Calculations on LiTaO3 (Pnma) with HSE06@PBE yield a calculated energy gap of 4.33 eV. Experiment gives LiTaO3 (R3c) a band gap of 4.7 eV. Calculations on CdPtC$_2$ (No. 129) (at 5 GPa) with PBE yield a calculated energy gap of 0.00 eV. Calculations on a sheet of HfPbSe2Te2 with PBE yield a calculated energy gap of 0.00 eV. With RPBE, we obtain for Mo$_3$TaN$_4$ (No. 164) a calculated energy gap of 0.00 eV. Calculations on Ti$_2$ZrHf$_2$O$_{10}$ (No. 160) with PBEsol yield a calculated energy gap of 1.78 eV. Calculations on wurtzite MgO (P63mc) with GW (G0W0 from LDA) yield a calculated energy gap of 5.95 eV. In the lab, MgO (phase not stated) shows a band gap of 7.8 eV (bulk value, approximate). Calculations on SnPdCe (No. 216) with HSE06 yield a calculated energy gap of 0.65 eV. Calculations on an isolated sheet of GeBi$_2$Te$_4$ with r2SCAN yield a calculated energy gap of 0.60 eV. With HSE06@PBE, we obtain for SnGe$_2$N$_4$ (No. 160) (+2.4% shear strain between [1-100] and [11-20]) a calculated energy gap of 2.07 eV. With r2SCAN, we obtain for L1₁-ordered CuPt (+1% biaxial strain in the (0001) plane) a calculated energy gap of 0.00 eV. Calculations on ZrHfCo$_4$Si$_4$ (No. 12) (-1% biaxial strain in the (100) plane) with PBE yield a calculated energy gap of 0.00 eV. Calculations on rock-salt YSe (-2.4% biaxial strain in the (001) plane) with PBEsol yield a calculated energy gap of 0.00 eV. In the lab, unstrained YSe (Fm-3m) shows a band gap of 0 eV (a metal, no gap). Calculations on VRuCN (No. 156) with PBEsol yield a calculated energy gap of 0.00 eV. Calculations on NbInC$_2$ (No. 186) (+2.4% biaxial strain in the (11-20) plane) with HSE06@PBE (remark: doubtful: the step to a band edge, which was taken from another method's bands, may not hold here) yield a calculated energy gap of 1.09 eV. Calculations on α-Ge$_3$N$_4$ with HSE06 yield a calculated energy gap of 3.79 eV. Calculations on BaSrTi2O6 (P4/mmm) with WC yield a calculated energy gap of 1.75 eV. Experiment gives Ba0.5Sr0.5TiO3 (alloy, Pm-3m) an optical gap of 3.96 eV (film). Calculations on an isolated sheet of FeRuCSe with PBE yield a calculated energy gap of 0.00 eV. Calculations on ZnO (+2% uniaxial strain along [0001]) with r2SCAN yield a calculated energy gap of 1.11 eV. In the lab, unstrained ZnO (wurtzite, P63mc) shows a band gap of 3.2 eV. Calculations on an isolated sheet of ZrHf$_4$Se$_{10}$ (+4.8% biaxial strain in its plane) with HSEsol yield a calculated energy gap of 1.79 eV. Calculations on SnNi$_3$PbS$_2$ (No. 166) (+2.4% biaxial strain in the (0001) plane) with PBE yield a calculated energy gap of 0.00 eV. Calculations on ZnCdS$_2$ (No. 156) with r2SCAN yield a calculated energy gap of 1.69 eV. With GW (G0W0 from PBE), we obtain for alpha-cristobalite-like CO$_2$ (No. 92) a calculated energy gap of 9.66 eV. Calculations on IrCoSi2 (P21) (+3.6% biaxial strain in the (001) plane) with PBE yield a calculated energy gap of 0.00 eV. With GW (G0W0 from PBE), we obtain for LiKHI (No. 99) (+1.5% biaxial strain in the (100) plane) a calculated energy gap of 5.59 eV.